harmonic transition-state theory on r2SCAN+rVV10//rev-vdW-DF2 predicts that the reaction Co(tmeda)Cl2* + Al* → Co(tmeda)Cl* + AlCl* on Co(0001) (tmeda: tetramethylethylenediamine) (remark: the same calculation in rev-vdW-DF2 missed its lab check on barriers; a pose with a barely broken bond is lower; only an estimate, as no saddle converged) has a lg(k_rev/s⁻¹) at 300 °C, site-normalised, unit coverages of 7.1.
HSE06 on r2SCAN geometries gives an O atom (bonded to 1 In, 1 Ga and 1 Zn at 1.83 to 2.10 Å) in amorphous mixed oxide of indium, gallium and zinc in the atomic proportions 1:3:6 (undefected host, quenched structure no. 7) (remark: such values missed their lab check; a learned potential made the glass; the sign means little, as η is near 1) a ¹⁷O quadrupole coupling C_Q (eQV_zz/h) of 4.26 MHz.
optB88-vdW on rev-vdW-DF2 geometries gives an ordered monolayer of the phosphonic acid C6H7O3P (R-PO(OH)2 → RPO3H* + ½ H2, R = phenyl) on bare WC(0001), ending in W (3.9 molecules/nm², 2 per cell) (remark: not checked against measurements; noisy by about 0.05 eV) a substrate work function before coating of 5.10 eV.
HSE06 (relaxed in HSE06) predicts that F on O's site in amorphous Ga-Zn oxide (Ga:Zn = 1:5) (remark: a learned potential made the glass; not checked against measurements; a lower hop is often missed; one hop doesn't show how mobile it is) has a std. dev. over sites of the minimum single-hop F migration energy, charge state +1 of 0.42 eV.
r²SCAN predicts that an O atom (of a hydroxyl; neighbours Zn at 1.97 Å (which has 4 O), Zn at 2.13 Å (4 O), In at 2.30 Å (5 O); H at 1.006 Å; 1.01 Å from the defect) at interstitial H (charge -1; as a hydroxyl; nearest metals Zn at 2.3 Å, Zn at 2.3 Å, Zn at 2.5 Å, Zn at 2.5 Å and In at 2.6 Å) in amorphous In-Zn mixed oxide with a molar In-to-Zn ratio of 1:5 (remark: not checked against measurements; a learned potential made the glass; it may ionize in a larger cell; metals trap two of the electrons, and in HSE06 such forms are almost never as stable as charge +1; without the cell's charged background, about 0.2 eV higher per unit of positive charge; with the core hole its sign may differ) has an initial-state O 1s core-level binding energy shift relative to the O average in the defect-free film of 0.85 eV and an initial-state contribution to the O 1s binding energy shift, referenced to the same atom with no defect present of 1.12 eV.
HSE06 gives interstitial Ta in ZrSiO4 (I41/amd) (remark: this charge state isn't settled) a nearest-neighbour distance dNN of Ta (neighbour: O), charge +5 of 1.81 Å, a nearest-neighbour distance dNN of Ta (neighbour: O), charge +4 of 1.95 Å, a nearest-neighbour distance dNN of Ta (neighbour: O), charge +3 of 2.01 Å, a nearest-neighbour distance dNN of Ta (neighbour: O), charge +2 of 2.07 Å, a nearest-neighbour distance dNN of Ta (neighbour: O), charge +1 of 2.12 Å and a nearest-neighbour distance dNN of Ta (neighbour: O), charge 0 of 2.16 Å.
HSE06 predicts that F on O's site next to Sn on Hf's site in monoclinic HfO2 (P21/c) (charge 0, spin 1/2, on the O site with 3 Hf at a mean 2.08 Å, about C1 symmetry, nucleus: O with 2 Hf at 2.04 to 2.06 Å and 1 Sn at 2.15 Å, 2.15 Å from the atom with the most spin) (remark: this charge is never the stable one) has an isotropic ¹⁷O HFCC of -35.3 MHz, a ¹⁷O anisotropic HFCC A_aniso (A∥ = A_iso + 2A_aniso) of -8.83 MHz, an oxygen-17 quadrupole coupling constant (QCC) of 1.44 MHz, an EFG asymmetry parameter η of 0.89, an atomic spin population (Voronoi partitioning) of 0.057 electrons and a s-orbital spin population in the atom's PAW sphere of 0.004 electrons.
harmonic transition-state theory on RPBE//rev-vdW-DF2 gives the decomposition of CH2CHCCH* into CH2CHCC* and H* over Si/Ti-terminated TiSi2(131) in the C54 phase (lattice constants ordered a < b < c) a log10 k_fwd (s⁻¹) at 200 °C of 2.7, a log10 k_fwd (s⁻¹) at 300 °C of 4.6, a log10 k_fwd (s⁻¹) at 400 °C of 6.0, a lg(k_rev/s⁻¹) at 300 °C, site-normalised, unit coverages of 6.5 and a log10 of the reactive sticking coefficient at 300 °C of 0.0.
RPBE on r2SCAN geometries gives Pt solute in W (Pm-3n) (remark: the same calculation in r2SCAN missed its lab check on differences between solutes) a Q_vac (equilibrium, from the most stable site) of 6.45 eV.
r2SCAN+rVV10 predicts that an unsupported (011) nanosheet comprising 16 cationic layers of orthorhombic Pca21-Hf0.5Zr0.5O2 (c-axis polarization, alternating hafnium and zirconium planes, uncovered surfaces) (remark: not checked against measurements; it may have no barrier to the lower form; only metastable) has an ECoN in cation layer 1 (numbered from the positive face of the polarization) of 5.3, an ECoN in cation layer 2 (numbered from the positive face of the polarization) of 6.7, an ECoN in cation layer 3 (numbered from the positive face of the polarization) of 6.2, an ECoN in cation layer 4 (numbered from the positive face of the polarization) of 6.5, an ECoN in cation layer 5 (numbered from the positive face of the polarization) of 6.4 and an ECoN in cation layer 6 (numbered from the positive face of the polarization) of 6.5.
PBEsol on r2SCAN+rVV10 geometries gives a polar tetragonal (P4mm) PbTiO3(001) slab between the (001) faces of two short-circuited gold electrodes (16 cation planes, TiO2/PbO terminated (bottom/top), fcc Au electrodes strained to the film, abrupt monodomain model, P pointing toward the top interface) (remark: not checked against measurements; the electrode is strained by up to 5.7%; a band edge may be pinned at the Fermi level) an internal electric field along the film normal (positive along the polarization) of -2.3 MV/cm.
HISS predicts that a near-interface V_O–S defect in the Al2O3/GaN(0001) stack (GaN(0001)/a-Al2O3, Ga face, interface 1, distance 0.8 Å into a-Al2O3) (remark: one site in one model; a lower structure may be missing; not checked against measurements) has a passivation reaction energy (negative if exothermic) exchanging atoms with orthorhombic S8 (Fermi level at mid-gap of GaN) of -1.03 eV and a passivation reaction energy (negative if exothermic) from H2S, releasing H2 (Fermi level at mid-gap of GaN) of -0.54 eV.
r²SCAN predicts that sphalerite-structure Al0.67Sc0.33N:(Mg,Si) with 2.08 at.% Mg and 2.08 at.% Si relative to all cations (fully relaxed Al30Sc16SiMgN48 supercell, one special quasi-random structure) (remark: not checked against measurements) has an energy referenced to the wurtzite polymorph of 102.0 meV per formula unit.
LAK on r2SCAN geometries gives an O atom (bonded to 4 In; to 5 In without the defect; 3.68 Å from the defect) at an O vacancy holding one H (charge -1; as H on metal; the missing O was bonded to 3 In and 1 Ga; nearest metals Ga at 1.9 Å, In at 2.4 Å, In at 2.6 Å, In at 2.7 Å and In at 3.1 Å) in amorphous In-Ga mixed oxide with a molar In-to-Ga ratio of 1:1 (remark: such values missed their lab check; a learned potential made the glass; it may ionize in a larger cell; metals trap two of the electrons, and in HSE06 such forms are almost never as stable as charge +1; includes a lasting rearrangement of the glass) a ¹⁷O quadrupole coupling C_Q (eQV_zz/h) of 1.65 MHz.
RPBE on r2SCAN geometries predicts that the recoil ejection of GeF from the surface of initially bare Ge(100), with buckled dimers (p(2×2)), then modified (added HF: 3.1 per nm²) (kick along the outward normal to the group GeF as a whole, which has 3 Ge-Ge bonds to the surface and whose Ge lies 1.66 Å below the highest atom, 1.28 nm² cell at 0 K) (remark: the same calculation in r2SCAN missed its lab check on differences between elements' cohesive energies) has an unrelaxed removal energy of neutral GeF (all atoms fixed) of 4.10 eV.
PW6B95-D3(BJ)//ωB97X-D3(BJ) gives the ligand-exchange pathway from WOF4 + SiH2Cl2 to WH(O)F3 + SiHCl2F in the gas phase (remark: not checked against measurements) a ΔH of reaction at 298 K of -9.9 kJ mol⁻¹.
RPBE//rev-vdW-DF2 predicts that the reaction Si2H6* → SiH3SiH2* + H* on Si-terminated NiSi2(111) precovered with 5.2 CH2CHCH2 per nm² (A = 1.15 nm²) (remark: the surface itself rearranges; the layer rearranges into a lower form than its reference; the layer has a lower arrangement that the search missed; counts from the reactant's rearranged layer; the search may have missed a lower arrangement of the layer; the reactant is unbound in this method, so this means little) has a reaction barrier measured from the adsorbed reactant of 2.01 eV.
PBEsol (partly with r2SCAN force constants) + T-matrix and Boltzmann transport gives Zr on Al's site in alpha-Al2O3 (R-3c) (neutral, 1 unpaired electron, 1e20 defects/cm³) (remark: the same calculation in r2SCAN missed its lab check; leaves out scattering by the defect's spin or reorientation; sensitive to a small gap between the defect's levels) a 300 K lattice thermal conductivity k⊥c of 25.5 W/(m K) and a lattice thermal conductivity along the c axis at 300 K of 25.1 W/(m K).
PBEsol on r2SCAN+rVV10 geometries gives NaTaO3 with the perovskite structure ((111) epitaxial film at a biaxial misfit strain of +2%, P21/c phase, pseudocubic axes chosen so that a ≤ b ≤ c) (remark: not checked against measurements) a mean Born dynamical charge of oxygen in the a direction of -3.16 e, a mean Born charge of oxygen in the b direction of -3.16 e and a mean cc component of the Born effective charge tensor of O of -3.17 e.
HSE06 on r2SCAN geometries gives an O atom (bonded to 3 In and 1 Zn; 3.37 Å from the defect) at an O vacancy (charge 0; the missing O was bonded to 1 Ga and 3 Zn; nearest metals Zn at 1.6 Å, Ga at 1.7 Å, Zn at 2.3 Å, Zn at 2.5 Å and In at 3.2 Å) in amorphous mixed oxide of indium, gallium and zinc in the atomic proportions 3:2:1 (remark: such values missed their lab check; a learned potential made the glass) a ¹⁷O quadrupole coupling C_Q (eQV_zz/h) of -2.46 MHz.
ωB97M-V/C-PCM//B3LYP-D4 gives the aqueous oxidation of the Ge-H bond of Ge(GeH3)3-H (a cluster model of germanium) by H2SO5 (3 further explicit waters, etchant at 1 mol/L, its parts already together, one-step oxidation) (remark: this method missed its lab check; probably too high, as this functional overestimates saddles with a long O-O bond) a ΔGTS vs. isolated reactants (Ge–O + H–O formation, Ge–H + O–O scission, T = 25 °C) of 148.4 kJ mol⁻¹.
rev-vdW-DF2 gives subsurface nitrogen occupying an interstitial position in Al-terminated theta-CuAl2(001) (N coverage 5.5 atoms/nm² (4 per cell), most weakly bound atom at its most stable site 2.15–5 Å below the surface, the rest staying adsorbed) a N z-coordinate relative to the top atoms of the clean slab (positive towards vacuum) of -3.46 Å, a closest nitrogen–aluminum contact distance of 1.89 Å, a distance between N and its nearest N neighbour in the adsorbed layer of 4.51 Å and a Bader net atomic charge Q(N) of -2.36 e.
transition-state theory on RPBE//r2SCAN+rVV10 predicts that the reaction PH3(g) → PH2* + H* (dissociative adsorption) at the two atoms of one dimer (bare As and bare As) on c(4×4)β reconstruction of clean AlAs(001) (the dimer sits at the centre of its block, 1.28 nm² lateral cell) (remark: r2SCAN+rVV10 missed its lab check on barriers) has a base-10 logarithm of the forward reaction rate (s⁻¹ per vacant site) for the gaseous reactant at 1 Torr and 400 °C of -12.3, a base-10 logarithm of the forward reaction rate (s⁻¹ per vacant site) for the gaseous reactant at 1 Torr and 550 °C of -9.4 and a base-10 logarithm of the forward reaction rate (s⁻¹ per vacant site) for the gaseous reactant at 1 Torr and 700 °C of -7.4.
PBEsol gives Al₁/h-BN monolayer (single adatom) (remark: the same calculation in r2SCAN+rVV10 missed its lab check on metal adatoms) an energy of adsorption from the free atom (negative for stable adsorption) of -0.358 eV.